orthorhombic WSiC2 (Pmn21) by PBEsol => lowest optical-branch frequency at the BZ center (negative for an imaginary mode) -80.14 cm^-1
orthorhombic InAl2P3 (Pmn21), in the InAl2As3 lattice by LDA => calculated lowest direct bandgap 1.219 eV
BaWAs3 (C2/m) by r2SCAN => smallest first-neighbour distance of arsenic 2.384 Å, longest As–X distance (X = first-shell neighbor) 2.580 Å
orthorhombic Mg2CdZnSe4 (Amm2) by PBEsol => ε∞ (isotropic average) 5.997, n∞ (orientational average) 2.449